First-principles data

compound	space group	functional	remark	enthalpy of formation [eV/atom]
KRb2SnPbCl8	P-1, #2	TM	doubtful: it includes the strain energy of another functional's geometry	-1.53